amorphous InGaZnO4, O atom (bonded to 2 Ga and 1 Zn; 3.67 Å from the defect) at interstitial H (charge -1; as a hydroxyl; nearest metals Zn at 2.3 Å, Ga at 2.3 Å, Ga at 2.5 Å, Ga at 2.6 Å and Zn at 2.9 Å) | LAK on r2SCAN geometries (remark: such values missed their lab check; a learned potential made the glass; it may ionize in a larger cell; metals trap two of the electrons, and in HSE06 such forms are almost never as stable as charge +1) | ¹⁷O quadrupolar coupling constant C_Q 5.10 MHz
HfO2 (Pca21), C on O's site, charge -1, spin 1/2, on the O site with 4 Hf at a mean 2.18 Å, about C1 symmetry, nucleus: Hf with 6 O at 2.05 to 2.26 Å and 1 C at 2.13 Å, 2.13 Å from the atom with the most spin | DD-PBE0 on HSE06 geometries (remark: the electron may be partly the host's own) | net spin within the atom's Voronoi cell 0.004 electrons
Si(100)-(2×1) passivated with one H per dimer atom (two per dimer), etch step (*Si)2(*SiH)SiH + F2(g) → (*Si)(*SiH)SiHF + *SiF (F2 breaking the Si-Si back bond), cell area 1.18 nm² | rev-vdW-DF2//r2SCAN+rVV10 (remark: not checked against measurements) | reaction energy relative to the separated reactants -6.58 eV | best-site reaction energy, ΔE$_r$, with the separated reactants as the zero of energy -6.66 eV
reaction CF$_2$BrCF$_2$Br(g) + e⁻ → CF$_2$BrCF$_2$(g) + Br⁻(g), parent molecule: 1,2-dibromotetrafluoroethane | PBE0-D3(BJ)//ωB97X-D3(BJ) (remark: not checked against measurements) | thermochemical threshold at 0 K -0.51 eV
Ir (No. 225), pulled along [111] under a steady isostatic pressure of 8 GPa, otherwise free to deform, stress and strain zeroed after pressurization | r²SCAN (remark: not checked against measurements; in r2SCAN an instability sets in before the peak) | ideal tensile strength (ITS, first local maximum in true stress) 56.8 GPa | critical engineering strain ε$_c$ at peak tensile stress 17.5 %
O-vacancy defect near the interface of an amorphous SiO$_2$ film on amorphous InGaZnO$_4$ (model #2), 5.4 Å into the amorphous SiO2 from interface 1, total charge 0, reaction: Si-Si + a free H atom → Si• + H-Si, or a bridge of H | HISS (remark: one path at one site in one model; not checked against measurements) | energy of the final state relative to the neutral site alone and a free H atom -0.88 eV
HCO adsorbed on the silicon-terminated (021) face of the C49 polymorph of TiSi$_2$ (a axis shortest, b axis longest) | rev-vdW-DF2 (remark: this method missed its lab check) | formation energy relative to CH$_4$(g), H$_2$O(g) and H$_2$(g) 1.26 eV
non-crystalline In-Zn oxide of metal composition In:Zn = 1:5, O atom (neighbours Zn at 1.90 Å (which has 4 O), Zn at 2.00 Å (4 O), Zn at 2.00 Å (3 O), In at 2.37 Å (6 O); 3.14 Å from the defect) at interstitial H (charge -1; as H on metal; nearest metals Zn at 1.7 Å, Zn at 1.9 Å, Zn at 2.3 Å, Zn at 2.6 Å and Zn at 3.1 Å) | r²SCAN (remark: not checked against measurements; a learned potential made the glass; usually not the lowest form at this charge; without the cell's charged background, about 0.2 eV higher per unit of positive charge; with the core hole its sign may differ) | initial-state contribution to the O 1s binding energy shift from the average over O atoms in the defect-free film 0.19 eV | O 1s BE shift (initial state only, same atom, defective minus pristine) 0.30 eV
atomic H adsorbed on Ru(10-15) precovered with 2.4 (EtCp) per nm², 1.69 nm² cell | RPBE//rev-vdW-DF2 (remark: the same calculation in rev-vdW-DF2 missed its lab check on clean surfaces; the clean surface's cell may differ in width) | change in E$_{ads}$ with respect to the pristine surface (positive = less strongly bound) 0.21 eV
aqueous cleavage of the Si-O bond of Si(CH3)(OH)2-OSiH3 (a cluster model of a low-k organosilicate) by HO2⁻ (keeping its O-O bond), 1 M etchant, 3 more waters treated explicitly, associative channel | r2SCAN-D4/SMD//B3LYP-D4 (remark: this method missed its lab check) | Gibbs free energy of association of the separated reactants into the reactant complex at 25 °C -15.7 kJ mol⁻¹ | Gibbs energy of activation Δ‡G for TS1 measured from the isolated reactants (formation of the Si-O bond, 25 °C) 24.7 kJ mol⁻¹ | ΔG$_{IM}$ relative to the sum of the isolated reactants (adduct intermediate, T = 25 °C) 16.7 kJ mol⁻¹ | Gibbs energy of the Si–O cleavage transition state (TS2) at 25 °C measured from the reactants at infinite separation 46.6 kJ mol⁻¹ | G$_{rel}$ of the product complex (25 °C, reference: infinitely separated reactants) -6.1 kJ mol⁻¹
amorphous Ga2O3, Ga atom (bonded to 4 O at 1.85 to 1.88 Å), defect-free, quenched sample 2 | LAK on r2SCAN geometries (remark: such values missed their lab check; a learned potential made the glass) | nuclear quadrupole coupling constant C_Q of ⁷¹Ga -11.4 MHz
gas-phase reaction OsCp2 + NH3 → OsCp(NH2) + CpH | ωB97M-V//PBE0-D3(BJ) (remark: not checked against measurements) | enthalpy of reaction at 298 K 301.2 kJ mol⁻¹ | reaction Gibbs free energy at 298 K and 1 bar 279 kJ mol⁻¹ | reaction Gibbs free energy at 500 K and 1 bar 264 kJ mol⁻¹ | reaction Gibbs free energy at 700 K and 1 bar 249 kJ mol⁻¹
added Ru atom in a-In$_2$O$_3$, q = +4 e, averaged over the simulation cells | r²SCAN (remark: a learned potential made the glass; charge or spin leaves the guest in some cells; an electronic state is unsure) | Bader charge of Ru in the initial state of the migration 1.93 e | M$_{tot}$ (initial state of migration) 2 μ_B | distance from Ru to its nearest atom at the start of migration 1.89 Å | lattice strain energy of the amorphous network before the migration jump 7.25 eV
diamond (C), Mn$_{i}$ center, at the chemical-potential limit giving the lowest formation energy, Δμ(Mn) = -0.31 eV (elemental reference) | r2SCAN with HSE06 band edges (remark: a lower state may be missing; an unsure finite-size correction; not checked against measurements) | ΔE$_f$(q = +2) with the Fermi energy at the VBM 13.69 eV
gas-phase reaction B(OMe)3 + H2S → B(OMe)2(SH) + MeOH | PBE0-D3(BJ) (remark: not checked against measurements; the barrier from the reactants' complex may be much higher) | single-step enthalpy barrier at 298 K from separated reactants 102.7 kJ mol⁻¹ | ΔS$_{act}$ at 298 K, 1 bar (one step, reactants at infinite separation) -151 J/(mol K)
CH$_3$NC(CH$_3$)N* → CH$_3$CNCH$_3$* + N* on the Sc/Si-terminated ScSi(010) surface (lattice constants c < a < b) | rev-vdW-DF2 (remark: not checked against measurements; the program warned about an electronic state) | ΔE of reaction with adsorbates at infinite separation 0.62 eV
pristine TiN(100), reaction Et2S → C4H9S* + H* (by C-H scission, with the H going to the surface's N; Et2S = diethyl sulfide), supercell area of 1.16 nm² | RPBE//r2SCAN+rVV10 (remark: not checked against measurements) | energy change of reaction from isolated reactants to adsorbed products 1.44 eV
a-In–Ga–Zn–O with cation ratio In:Ga:Zn = 2:1:3, Zn atom (neighbours O at 1.94, 1.95, 1.97 and 2.06 Å; nearest metal In at 3.06 Å; 2.56 Å from the defect) at an O vacancy holding one H (charge 0; as H on metal; the missing O was bonded to 2 In, 1 Ga and 1 Zn; nearest metals In at 1.7 Å, In at 1.8 Å, Ga at 2.5 Å, Zn at 2.6 Å and Zn at 3.2 Å) | HSE06 on r2SCAN geometries (remark: a learned potential made the glass; this form is never the stable one in HSE06) | integrated s spin density within the atom's PAW sphere -0.002 electrons | on-site p spin magnetisation within the PAW radius -0.002 electrons | d-orbital spin population in the atom's PAW sphere 0.003 electrons
isolated system of one neutral sodium atom and one neutral bromine atom, lowest-energy electronic solution found, vs. two non-interacting atoms | scalar-relativistic PBE0 (remark: not checked against measurements) | interaction energy ΔE$_{int}$ at 0.2 Å 7400.0 eV | interaction energy ΔE$_{int}$ at 0.25 Å 4667.3 eV | interaction energy ΔE$_{int}$ at 0.3 Å 3060.4 eV | interaction energy ΔE$_{int}$ at 0.35 Å 2078.5 eV | interaction energy ΔE$_{int}$ at 0.4 Å 1460.4 eV | interaction energy ΔE$_{int}$ at 0.45 Å 1060.8 eV
zinc blende Si$_{0.5}$Ge$_{0.5}$ (No. 216), P$_{Si}$–H$_{i}$, an ordered alloy, charge +1, spin 1/2, about C3v symmetry, nucleus: Si with 4 Ge at 2.39 to 2.40 Å, 5.79 Å from the atom with the most spin, mean of 3 alike | HSE06 (remark: this charge is never the stable one) | net spin within the atom's Voronoi cell 0.021 electrons | PAW-sphere s spin population of the atom 0.003 electrons | spin-up minus spin-down p occupation in the atom's PAW sphere 0.007 electrons
isolated system of one neutral lanthanum atom and one neutral bismuth atom, lowest-energy electronic solution found, vs. two non-interacting atoms | scalar-relativistic Hartree-Fock (remark: not checked against measurements) | interaction energy ΔE$_{int}$ at 0.9 Å 630.4 eV | interaction energy ΔE$_{int}$ at 1 Å 407.8 eV | interaction energy ΔE$_{int}$ at 1.1 Å 270.5 eV
one H2O molecule on free-standing pristine monolayer InSe | transition-state theory on RPBE-D3(0) on r2SCAN+rVV10 geometries (remark: not checked against measurements; bonds of the sheet break open; rough, by a factor of ten or more; no tunnelling) | log10 of the permeation rate per pore in s⁻¹ from the gas at 1 bar and 25 °C -28.1 | log10 of the permeation rate per pore in s⁻¹ from the gas at 1 bar and 400 °C -10.0
low quartz (SiO$_2$), B$_{Si}$–Mg$_{Si}$, charge 0, spin 1/2, about C1 symmetry, nucleus: Si with 4 O at 1.57 to 1.66 Å, 4.27 Å from the atom with the most spin | HSE06 (remark: the isotropic part lacks core polarization) | ²⁹Si a$_{iso}$ -0.60 MHz | axial spin-dipolar term b of the ²⁹Si A-tensor (A∥ = a$_{iso}$ + 2b) -0.25 MHz
the reaction CH2CHCHC* → CHCHCHC* + H* on Al/Sc-terminated Al3Sc(111) | rev-vdW-DF2 (remark: this method missed its lab check) | forward activation barrier from the adsorbed reactant 0.88 eV
the transition state of the gas-phase addition MoO2(acac)2 + H2 → MoH(O)(acac)2(OH), singlet path; acac: acetylacetonate | ωB97X-D3(BJ) | magnitude of the imaginary vibrational frequency 1656 cm⁻¹ | bond length d_Mo–H of the additional bond between the two reacting species 1.85 Å | Mayer bond order of the additional Mo–H bond between the two reactants 0.23 | q$_{Hirshfeld}$ (first reactant fragment) -0.04 e
short-circuited Rh(111)/Pca2_1-HfO$_2$(001)/Rh(111) heterostructure, sharp-interface monodomain model, 8 cation planes, fcc Rh strained to the film's in-plane cell, cubic fluorite reference for P | r2SCAN+rVV10 (remark: not checked against measurements; the electrode is strained by up to 5.8%) | polarization along the film normal for the mid-film structure at zero electric field, with respect to cubic fluorite 60.4 μC cm⁻² | electric flux density D at mid-thickness of the film 61.5 μC cm⁻² | out-of-plane strain at the film center relative to bulk with the same in-plane lattice parameters -0.3 %
gaseous FeCl2⁺, cation of: iron dichloride | ωB97M-V//ωB97X-D3(BJ) | 2S+1 (ground state) 6
amorphous In-Zn oxide (In:Zn = 5:1), H atom (neighbours Zn at 1.68 Å (which has 3 O), In at 1.99 Å (5 O); nearest O at 2.73 and 2.78 Å) at an O vacancy holding one H (charge +1; as H on metal; the missing O was bonded to 4 In and 1 Zn; nearest metals Zn at 1.9 Å, In at 2.4 Å, In at 2.6 Å, In at 2.8 Å and In at 2.8 Å) | HSE06 on r2SCAN geometries (remark: such values missed their lab check, which had only other elements; a learned potential made the glass) | C_Q(²H) 0.048 MHz | EFG asymmetry parameter η 0.56
the gas-phase dissociative electron attachment e⁻ + RuOF2 → RuOF + F⁻ | PBE0-D3(BJ)//ωB97X-D3(BJ) (remark: not checked against measurements; a ground state's spin is unsure) | thermochemical threshold at 0 K 0.96 eV
ordinary Si–Si bond in the vicinity of the Si(001)/SiO$_2$ interface, 0.2 Å from interface 2 in a-SiO$_2$, coordinated by 1 O and 3 Si | TASK (remark: one site in one model; shallow levels aren't counted) | single stable charge state over the full range of E$_F$ in the Si gap 0.00 e
ZnSe (zinc selenide) (No. 216), S_Se at the (111) CTB, ortho-twin, in the 0 charge state | r²SCAN | Q$_{Bader}$(S), site nearest the fault plane -0.97 e | nearest-neighbor distance of S on the site nearest the fault plane 2.364 Å | Q$_{Bader}$(S), far from the fault -0.96 e | d$_{NN}$(S) far from the fault 2.362 Å | relaxation volume far from the fault -6.8 Å3
regular Si atom (as a self-trapping site) near the interface of monoclinic HfO2(001) on amorphous SiO2, 4-coordinated site (all O) in amorphous SiO$_2$, 0.6 Å away from interface 1 | r²SCAN (remark: one site in one model; the carrier is trapped on other atoms nearby; the same calculation in HSE06 missed its lab check) | spacing of the (q/q−1) and (q+1/q) charge transition levels, U_eff = ε(q/q−1) − ε(q+1/q), at q = +1 0.04 eV | spacing of the (q/q−1) and (q+1/q) charge transition levels, U_eff = ε(q/q−1) − ε(q+1/q), at q = 0 4.47 eV